1. wurtzite gallium nitride, N–N complex (N$_\text{i}$–N$_\text{i}$), charge +1, spin 1/2, about C1 symmetry, nucleus: Ga with 4 N at 1.91 to 1.95 Å, 2.73 Å from the atom with the most spin: PBEsol on HSE06 geometries (remark: the isotropic part lacks core polarization) isotropic hyperfine parameter a(⁶⁹Ga) 103 MHz, ⁶⁹Ga anisotropic hyperfine parameter b (A∥ = a + 2b) 7.25 MHz
2. amorphous InGaZnO$_4$ generated with a cooling rate of 3 K/ps, O atom (neighbours Zn at 1.84 Å (which has 4 O), Zn at 1.91 Å (4 O), In at 2.03 Å (5 O); 2.3 Å from the defect) at an O vacancy holding one H (charge -1; as H on metal; the missing O was bonded to 2 In and 1 Zn; nearest metals In at 1.8 Å, In at 1.8 Å, Zn at 2.0 Å, Ga at 3.0 Å and Ga at 3.4 Å): r²SCAN (remark: not checked against measurements; a learned potential made the glass; metals trap two of the electrons, and in HSE06 such forms are almost never as stable as charge +1; without the cell's charged background, about 0.2 eV higher per unit of positive charge; with the core hole its sign may differ) initial-state contribution to the O 1s binding energy shift from the average over O atoms in the defect-free film -0.89 eV, initial-state chemical shift of the O 1s XPS binding energy from the same atom's defect-free value -0.59 eV
3. gaseous Ru(C6H6)(tmm), 10 Pa in 100 Pa of N2, tmm: trimethylenemethane: unimolecular rate theory on r²SCAN-D4//PBE0-D3(BJ) (remark: the same calculation in ωB97M-V missed its lab check on main-group rates) log10 of the upper limit to the total single-step unimolecular decomposition rate in s⁻¹ at 100 °C -22.6, log10 of the upper limit to the total single-step unimolecular decomposition rate in s⁻¹ at 200 °C -13.9, log10 of the upper limit to the total single-step unimolecular decomposition rate in s⁻¹ at 300 °C -8.2, log10 of the upper limit to the total single-step unimolecular decomposition rate in s⁻¹ at 400 °C -4.2, minimum possible temperature for the overall single-step unimolecular decomposition rate to reach 0.01 s⁻¹ 475 °C
4. TiO$_2$ in the rutile structure with Ti partially replaced by Sc and Ta (1 and 1, respectively, in 16 formula units), lowest arrangement found, stress-free, space group Fmm2, the ideal rutile cell's axes a ≤ b: GGA-PBEsol (remark: the same calculation in r2SCAN+rVV10 missed its lab check; functionals disagree on how polar it is; the cell is polar, so this may be a frozen ferroelectric's response; undoped rutile TiO2 comes out much too soft) wavenumber of the soft transverse optical phonon polarised along a 29 1/cm, b-axis soft-mode frequency 29 1/cm, c-axis soft-mode frequency 84 1/cm, a-axis soft-mode contribution normalized to the a-axis ionic dielectric constant 0.62, fraction of the b-axis ionic permittivity due to the soft mode 0.62, ratio of the soft-mode dielectric strength to the ionic permittivity along c 0.24